1. CuBe3 (space group R3m), (10-11) surface: DFT-r2SCAN surface energy 2.33 J/m2